Calculated properties

When HfSiAs (#129) is calculated with r2SCAN, the electronic DOS at the Fermi energy is 0.30 per eV per atom.
We ran r2SCAN on PdPt₇Si₂ (#139) and found that its electronic DOS at the Fermi energy is 0.48 per eV per atom.
We ran r2SCAN on NaCaPt₂P₂ (#26) and found that its electronic DOS at the Fermi energy is 0.32 per eV per atom.
We ran r²SCAN+rVV10 on SrAgSb (#189) and found that its electronic DOS at the Fermi energy is 0.003 per eV per atom.
When PaPdSi (#156) is calculated with r2SCAN, the electronic DOS at the Fermi energy is 0.94 per eV per atom.
We ran r2SCAN on ZrCo₃Si₂ (#12) and found that its electronic DOS at the Fermi energy is 0.38 per eV per atom.
When Ba₂Pt₄SnSb₃ (#115) is calculated with r2SCAN, the electronic DOS at the Fermi energy is 0.47 per eV per atom.
When SrPt₂Al₂ (#129) is calculated with r2SCAN, the electronic DOS at the Fermi energy is 0.47 per eV per atom.
We ran r2SCAN on RhPd5Al6 (Cmmm) and found that its electronic DOS at the Fermi energy is 0.36 per eV per atom.
When CoPd₈ (#139) is calculated with r2SCAN, the electronic DOS at the Fermi energy is 0.97 per eV per atom.
When MgRhSn4 (I4/mcm) is calculated with r2SCAN, the electronic DOS at the Fermi energy is 0.45 per eV per atom.
When YCuAu₄Ga₂ (#166) is calculated with r2SCAN, the electronic DOS at the Fermi energy is 0.32 per eV per atom.